Computed values

## AsNpTe (P4/nmm), uniaxial strain ∥ [001]: +2%
HSE06 results
calculated bandgap energy: 0.00 eV

## F6Rb3Sb (R3), +1% biaxial strain parallel to (0001)
HSE06+BSE results
binding energy Eb of the lowest-energy direct exciton: 1.912 eV
energy of the first bright exciton: 3.829 eV
589 nm refractive index with excitonic contributions included: 1.645

## BaAlCuS3 (Cmcm)
r2SCAN results
lattice constant a: 3.765 Å
lattice constant b: 13.24 Å
c-axis length: 9.681 Å
crystal density: 4.460 g/cm³
average distance from each atom to its closest neighbor: 2.454 Å

## Co5Fe2 (Immm)
PBEsol+DMFT results
largest long-lived d-shell local moment in the paramagnetic state: 1.503 Bohr magnetons
maximum short-time (τ = 0) d-shell moment: 2.264 Bohr magnetons
m*/m_band: 2.415